Computed values

At the DFT-r2SCAN level, orthorhombic BaSi2 (Pnma) shows a total magnetic moment per atom of 0.00 μB/atom.